Calculated properties

When an In atom (neighbours O at 2.10, 2.10, 2.19, 2.21, 2.22 and 2.35 Å; nearest metal In at 3.23 Å; 4.65 Å from the defect) at an O vacancy holding one H (charge 0; as H on metal; the missing O was bonded to 2 In and 1 Zn; nearest metals In at 1.9 Å, In at 2.3 Å, Zn at 2.4 Å, In at 3.2 Å and Zn at 3.3 Å) in amorphous InGaZnO4 of low density (5.53 g/cm³) is calculated with HSE06 on r2SCAN geometries (remark: a learned potential made the glass; this form is never the stable one in HSE06), the atomic s spin population ρs in the PAW sphere is 0.003 electrons, the np↑ − np↓ within the atomic PAW sphere is 0.000 electrons and the nd↑ − nd↓ in the atom's PAW sphere is 0.001 electrons.

When molecular O2 at an interstitial site in a-In-Ga-O (In:Ga atomic ratio 1:1) (void-adjacent site where it sits as triplet O2 in charge state 0, neither O bonded to a metal) is calculated with r2SCAN (remark: a learned potential made the glass; not checked against measurements, and a related check on crystals missed; one site in one model), the E_CBM - E(0/−2) is 0.47 eV, the E_CBM - E(0/−1) is 0.50 eV and the E_CBM - E(−1/−2) is 0.44 eV.

We ran r2SCAN with HSE06 band edges on substitutional F on the N site in hexagonal indium nitride (for atomic reservoirs at Δμ(F) = -3.76 eV and Δμ(N) = -0.2 eV, zero being the pure element) (remark: an unsure finite-size correction; not checked against measurements) and found that its formation energy in the +2 charge state with the Fermi level at the valence band maximum is -1.82 eV and its formation energy (EF = Eg/2) is -1.14 eV.

We ran PBEsol on HSE06 geometries on a vacancy of Al in α-Al2O3 [R-3c] (charge +2, spin 3/2, about C1 symmetry) (remark: a lower, rearranged state exists; the state is in doubt) and found that its spin population summed over all Al atoms is -0.01 electrons and its spin population summed over all O atoms is 3.01 electrons.

We ran LDA + Kubo-Greenwood on PBEsol geometries on randomly located nitrogen interstitial defects (N_i) in cubic rhodium metal [Fm-3m] (12.0 defects per 100 lattice sites, static lattice, directionally averaged) (remark: not checked against measurements) and found that its ρ0 is 25.7 μΩ-cm and its ρ_res/c (c = defect concentration) is 2.1 μΩ cm per % of sites.

When vanadium (V, which isn't a vacancy) on Si's site in diamond cubic Si [Fd-3m] is calculated with HSE06 (remark: not converged with the cell's size; this method missed its lab check on levels), the zero-phonon line for electron capture in charge state 0 is 0.71 eV, the E_rel (e⁻ capture at q = 0) is 0.18 eV, the mean phonon energy ħω for electron capture at q = 0 is 36 meV, the lower bound on the Huang–Rhys factor S for electron capture in charge state 0 is 5.1, the classical electron capture barrier ΔEb (initial charge 0) is 0.39 eV and the Eem (radiative e⁻ capture, initial charge 0) is 0.53 eV.

We ran optB88-vdW//rev-vdW-DF2 on CO on CoAl(110) with mixed Al/Co termination (0.91 nm² surface supercell) (remark: not checked against measurements; the program warned about an electronic state) and found that its average E_ads at 4.4 adsorbates/nm², negative for exothermic adsorption is -2.23 eV.

We ran HSE06 on substitutional Au on the S site in freestanding 2H-MoS2 monolayer (remark: not checked against measurements) and found that its formation energy when neutral (from fcc Au and α-S) is 3.36 eV.

When S-substitutional Si in freestanding ML 1T-SnS2 is calculated with dielectric-dependent range-separated hybrid r2SCAN (remark: the same atoms are lower as another defect; such values missed their lab check), the E(0/−1) - E_VBM is 2.61 eV, the E_CBM - E(0/−1) is 0.97 eV and the (0/-1) charge transition level relative to the vacuum level is -5.41 eV.

When the reaction Si-O + NH3 → Si-NH2 + H-O of one molecule with one Si-O bond in amorphous-phase SiO2 (for one representative 1.63 Å Si–O bond, attacked Si coordinated by 4 O, leaving O by 2 Si, Si–O–Si angle 126°) is calculated with r2SCAN+rVV10 (remark: a learned potential made the glass; other bonds change too), the ΔE_ZPE (free gas + empty glass → pre-reactive complex) is 0.19 eV.

When Cl trapped at a vacancy of Pt in PtAl2 [Fm-3m] (Cl next to 8 Al) is calculated with PBEsol on rescaled r2SCAN geometries (remark: not checked against measurements; a lower, broken-up form of the interstitial isn't counted), the binding energy of interstitial chlorine to the vacancy excluding ZPE (positive for attraction) is 3.71 eV and the trapping energy of interstitial chlorine at the vacancy (positive if trapping is favourable, including r2SCAN zero-point energy) is 3.72 eV.

When the gas-phase dissociation Fe(CO)4(CNMe) → Fe(CO)3(CNMe) + CO (CNMe: methyl isocyanide) is calculated with B2GP-PLYP-D3(BJ)//ωB97X-D3(BJ) (remark: not checked against measurements; the double hybrid and the other functionals disagree; a ground state's spin is unsure; spin-contaminated), the bond dissociation energy (BDE) at 0 K is 3.79 eV.

When the band of the scissor of NH2 bonded to Si (one mode per cell) at the reacting site after the step N-MoCl4* + NH3 → N-MoCl3(NH2)* + HCl (earlier: MoCl5 binds at N-H and loses Cl as HCl; one surface proton had also moved) on β-Si3N4(0001) surface terminated with 6.0 NH2 and 6.0 NH per nm² (1.5 nm² supercell) is calculated with PBEsol (remark: not checked against measurements; the product may have lower forms), the surface-normal component of the infrared intensity per cell is 16 km/mol.

We ran ωB97M-V//ωB97X-D3(BJ) on the gas-phase reaction WHCl⁻ → WCl + H⁻ (remark: not checked against measurements) and found that its dissociation energy D_0 is 3.63 eV.

When the monoanion [Ge(H3SiO4)(OH)4]⁻ in water solution (trigonal bipyramidal, singlet, ligand bound by 1 O, protonated at O ×3; ligand, in any protonation state: silicate) is calculated with ωB97M-V/SMD//B3LYP-D4 with no outer waters, the Wiberg bond index between Ge and the ligand O atom is 0.54, the minimum Ge–OH Wiberg bond order is 0.60 and the max. WBI(Ge–OH) is 0.71.

We ran HSE06 on a defect pair of substitutional As on the Si site and a C interstitial in 4H-silicon carbide [P63mc] (4H polytype, charge 0, spin 1/2, on the hexagonal site of Si, about Cs symmetry, nucleus: Si with 5 C at 1.91 to 2.10 Å, 1.98 Å from the atom with the most spin) and found that its atomic spin population (Voronoi partitioning) is -0.001 electrons, its s contribution to the site's PAW-sphere spin magnetisation is -0.002 electrons, its Np↑ − Np↓ in the atom's PAW sphere is -0.005 electrons and its atomic d spin population ρd (PAW sphere) is 0.002 electrons.